DFT results

formula	space group	system	method	maximum power factor per unit relaxation time (PF/τ) at 300 K [×10¹⁰ W/(m K² s)]	maximum power factor per unit relaxation time (PF/τ) at 600 K [×10¹⁰ W/(m K² s)]	maximum power factor per unit relaxation time (PF/τ) at 900 K [×10¹⁰ W/(m K² s)]
ordered Sr0.8Ca0.2S	I4/mmm, No. 139	holes in the valence band	HSE06 + SOC	7.5	24	45